DFT results

S2 Ta1 (R-3m) by HSE06+D3(BJ) -> calculated band-gap energy 0.0 eV